Simulation summary

Calculations on In2Tl2CdAs4Se (R3m) with B3LYP+D3(BJ) (remark: doubtful: it includes the strain energy of another functional's geometry) yield a mixing energy relative to CdIn4As4Se and CdTl4As4Se in the R3m structure of 7.173 meV atom⁻¹.